Simulation summary

Ag2AuGa [Pnma] by DFT (r2SCAN) -> colour CIELAB (L*) 87, colour CIELAB (a*) 0.00, colour CIELAB (b*) 0.00, colour CIELAB (C*) 1
rubidium sodium uranium sulfide Rb₃NaU₃S₈ [No. 166] by r2SCAN+rVV10 -> mean Bader basin volume (Rb) 28.7 Å³, mean Bader basin volume (Na) 9.1 Å³, mean Bader basin volume (U) 19.9 Å³, mean Bader basin volume (S) 33.7 Å³
zirconium tantalum telluride ZrTa₂Te₆ [No. 12] by r2SCAN+rVV10 -> unscreened plasma energy of free electrons 3.41 eV, least unscreened plasma energy over polarisations 1.66 eV, lowest plasmon 17.95 eV, sunlight absorbed by an opaque piece 57 %, daylight through a 10 nm film 56 %, width of hyperbolic range 0.00 eV
rubidium lithium beryllium chloride RbLiBeCl₄ [No. 11] by DFT (r2SCAN) -> nearest neighbours (Be–Cl) 2.00 Å, nearest neighbours (Li–Cl) 2.35 Å, nearest neighbours (Rb–Cl) 3.29 Å
rubidium copper manganese chloride RbCu₂MnCl₈ [No. 2] by hybrid DFT (HSE06) -> sizes of the largest moments within atomic spheres (Mn) 3.73 μB, sizes of the largest moments within atomic spheres (Cu) 0.68 μB, sizes of the largest moments within atomic spheres (Cl) 0.14 μB
Co(AsF3)2(AsF6)2 [P21/c] by r2SCAN+U+rVV10 -> energy above hull 0.0 meV/atom, density 3.77 g/cm³
Sr₁₀As₄O₃ [No. 139] by r2SCAN+rVV10 -> mean Bader basin volume (Sr) 20.1 Å³, mean Bader basin volume (As) 47.3 Å³, mean Bader basin volume (O) 15.4 Å³
MnHClF₂ [No. 11] by hybrid DFT (HSE06) -> sizes of the largest moments within atomic spheres (Mn) 4.30 μB
C34H44 [P-1] by r2SCAN+rVV10 -> gap slope with pressure -100 meV/GPa, calculated gap slope with log volume 1.09 eV, calculated least direct gap slope with log volume 1.09 eV, hydrostatic bulk modulus 10.9 GPa
Al₂TeS₄ [No. 87] by DFT (r2SCAN) -> elastic constant (C16) 1.0 GPa
Heusler InAg₂Tm by DFT (r2SCAN) -> electrons per atom (filled shells, Tm 5d) 2.3, band centre from the Fermi level (filled shells, Tm 5d) -2.48 eV, electrons per atom (filled shells, Ag 4d) 9.7, band centre from the Fermi level (filled shells, Ag 4d) -5.37 eV, electrons per atom (filled shells, In 5s) 1.2, band centre from the Fermi level (filled shells, In 5s) -6.16 eV
hafnium zirconium antimonide Hf₂Zr₃Sb₃ [No. 193] by DFT (r2SCAN) -> calculated band gap 0.0 eV
cesium thallium manganese chloride Cs₂Tl₂MnCl₆ [No. 12] by r2SCAN+U+rVV10 -> mean Bader basin volume (Cs) 37.3 Å³, mean Bader basin volume (Tl) 33.3 Å³, mean Bader basin volume (Mn) 11.6 Å³, mean Bader basin volume (Cl) 32.4 Å³
Ti₃O₃N₂ [No. 63] by DFT (r2SCAN) -> elastic constant (C44) 79.2 GPa, elastic constant (C55) 131 GPa, elastic constant (C66) 54.0 GPa
bismuth indium sulfide BiIn₃S₄ [No. 9] by r2SCAN+rVV10 -> distance to the next valence band 0.06 eV
calcium gold silicide CaAuSi₂ [No. 11] by DFT (r2SCAN) -> unscreened plasma energy of free electrons 3.57 eV, least unscreened plasma energy over polarisations 2.06 eV, lowest plasmon 13.92 eV, sunlight absorbed by an opaque piece 51 %, daylight through a 10 nm film 21 %, width of hyperbolic range 0.47 eV
Bi2Hg3S2Cl8 [C2/m] by r2SCAN+rVV10 -> electron effective mass 1.40 m_e
ordered Ba₀.₅Sr₀.₅LaSe₂ [No. 10] by r2SCAN+rVV10 -> unscreened plasma energy of free electrons 3.74 eV, least unscreened plasma energy over polarisations 3.53 eV, lowest plasmon 1.57 eV, width of clear window above plasmon 0.00 eV, sunlight absorbed by an opaque piece 62 %, daylight through a 10 nm film 84 %
Ca-Mg-Ir-Ga compound Ca₂Mg₃Ir₂Ga [No. 8] by DFT (r2SCAN) -> mean Bader charge (Ca) 1.34 e, mean Bader charge (Mg) 1.25 e, mean Bader charge (Ir) -3.12 e, mean Bader charge (Ga) -0.20 e
lithium calcium iridium hydride LiCaIrH₆ [No. 216] by DFT (r2SCAN) -> nearest neighbours (Ir–H) 1.66 Å, nearest neighbours (Ca–H) 2.48 Å, nearest neighbours (Li–H) 2.48 Å
lithium tetrafluoroaluminate [No. 14] by DFT (r2SCAN) -> energy above hull 10 meV/atom, cohesive energy 5.09 eV/atom, density 3.15 g/cm³
MgK₂B₄N₄H₂₀ [No. 88] by DFT (r2SCAN) -> formation energy -0.5 eV/atom
Y-Au-Cd-In compound Y₂Au₄CdIn [No. 123] by DFT (r2SCAN) -> volume 21 Å³/atom
Y-Ni-Ru-Al compound Y₂NiRuAl [No. 44] by DFT (r2SCAN) -> mean interband ε2 from 800 to 2500 nm 34
tungsten manganese boride W₂MnB₂ [No. 127] by DFT (r2SCAN) -> interband ε2 (3 eV) 16, interband ε2 (5 eV) 13
Ba-Ca-Ag-Sn compound BaCa₂Ag₂Sn₂ [No. 166] by DFT (r2SCAN) -> nearest neighbours (Ag–Sn) 2.87 Å, nearest neighbours (Ca–Sn) 3.16 Å, nearest neighbours (Ba–Ag) 3.76 Å
rubidium uranium oxide Rb₃U₂O₇ [No. 63] by r2SCAN+U shifted to the HSE06 gap -> onset of direct absorption at 1 per μm 4.31 eV, calculated onset above band gap 1.46 eV, onset of direct absorption at 10 per μm 4.62 eV, direct absorption at 589 nm 0.00 per μm, efficiency of an ideal solar cell 0.5 μm thick by direct absorption 0.3 %
ScNi₂AsO₆ [No. 146] by hybrid DFT (HSE06) -> calculated band gap 4.6 eV
Ac2(CN2)S2 [C2/m] by DFT (r2SCAN) -> quadrupole coupling size (N) 0.599 MHz, highest NQR line (N) 0.461 MHz, field gradient Vzz (S) -0.47 ×10²¹ V/m², field gradient's asymmetry (S) 0.03, quadrupole coupling size (S) 0.783 MHz, highest NQR line (S) 0.392 MHz
Mg-Cu-Ag compound Mg₆CuAg [No. 139] by DFT (r2SCAN) -> elastic constant (C11) 106 GPa, elastic constant (C12) 11.5 GPa, elastic constant (C13) 44.2 GPa, elastic constant (C33) 47.7 GPa, elastic constant (C44) 50.2 GPa, elastic constant (C66) 18.1 GPa
PtSbP [P21/c] by DFT (r2SCAN) -> nearest neighbours (Pt–P) 2.41 Å, nearest neighbours (Sb–P) 2.53 Å
SrLa2IrO6 [P21/c] by DFT (r2SCAN) -> energy above hull 75 meV/atom, cohesive energy 6.08 eV/atom, density 7.43 g/cm³, formation energy with spin-orbit coupling -2.714 eV/atom